Computed values

crystal; case; theory; remark; result
organosilicate glass (SiCOH) with two methyl groups to three Si (modelled as Si27C18O45H54); reaction Si-O + HCl → Si-Cl + H-O of one molecule with one Si-O bond, at one 1.62 Å bond picked as typical, with the attacked Si bonded to 4 O, and the leaving O to 2 Si at an angle of 139° to the bond, with the molecule beside it, before it reacts; r2SCAN+rVV10; the glass is a bond-switching model; "leaving-group distance d(Si–O_lg) at the attacked Si 1.62 Å; distance of the molecule's chlorine atom from the attacked silicon atom 5.97 Å; separation between the incoming molecule's Cl and the transferred H 1.30 Å; separation between the departing oxygen and the hydrogen being transferred 5.59 Å"
OSG network (SiCOH) of composition Si32C16O48H32 whose bridging units are 25% CH2; reaction Si-O + HF → Si-F + H-O of one molecule with one Si-O bond, at one 1.62 Å bond picked for a low product, with the attacked Si bonded to 4 O, and the leaving O to 2 Si at an angle of 162° to the bond, in the product; r2SCAN+rVV10; the glass is a bond-switching model; "leaving-group distance d(Si–O_lg) at the attacked Si 2.94 Å; distance of the molecule's fluorine atom from the attacked silicon atom 1.59 Å; separation between the incoming molecule's F and the transferred H 3.28 Å; separation between the departing oxygen and the hydrogen being transferred 0.97 Å"
non-crystalline Y2Si2O7; reaction Si-O + H2O → Si-OH + H-O of one molecule with one Si-O bond, at one 1.66 Å bond picked as typical, with the attacked Si bonded to 4 O, and the leaving O to 1 Si and 2 Y at angles of 99° and 126° to the bond, in the product; r2SCAN+rVV10; "a learned potential made the glass; other bonds change too"; "leaving-group distance d(Si–O_lg) at the attacked Si 3.20 Å; distance of the molecule's oxygen atom from the attacked silicon atom 1.68 Å; separation between the incoming molecule's O and the transferred H 2.86 Å; separation between the departing oxygen and the hydrogen being transferred 0.99 Å"
reduced-density amorphous SiO2; reaction Si-O + HF → Si-F + H-O of one molecule with one Si-O bond, at one 1.62 Å bond picked as typical, with the attacked Si bonded to 4 O, and the leaving O to 2 Si at an angle of 129° to the bond, with the molecule beside it, before it reacts; r2SCAN+rVV10; the glass is a bond-switching model; "leaving-group distance d(Si–O_lg) at the attacked Si 1.62 Å; distance of the molecule's fluorine atom from the attacked silicon atom 3.91 Å; separation between the incoming molecule's F and the transferred H 0.94 Å; separation between the departing oxygen and the hydrogen being transferred 3.46 Å"